Simulation summary

KCa₂Si₃O₈(OH) [P1̄, triclinic] by r²SCAN → net spin moment 0.00 μB/atom
La₁₁In₈Ga₁₂HfO₄₈ [F222, orthorhombic] by r2SCANh → ρ 6.56 g/cm³, ΔE vs. competing phases 34 meV atom⁻¹
ordered MgTe₀.₈S₀.₂ [I4̄m2, tetragonal] by r2SCAN+rVV10 → calculated electronic band gap 2.77 eV
Hf3ZrO [R-3], (4-2-23) surface, slab: large by BEEF-vdW, on RPBE's structures → BEEF-vdW hydrogen adsorption energy E_ads -1.15 eV
NdCr₂B₆ [Immm, orthorhombic] by r²SCAN → bulk modulus B 202 GPa
Y7RhV8O32 [I-4], (001) surface by r²SCAN → γ_surf 0.55 J m-2
LaAu₃Sn₂ [P6/mmm, hexagonal] by r²SCAN → V/N 23.4 Å³/atom
AgAlGeSe₄ [I4̄, tetragonal] by DD-RSH-CAM with spin-orbit coupling → calculated smallest vertical gap relative to the band gap Eg, both from DD-RSH-CAM 0.01 eV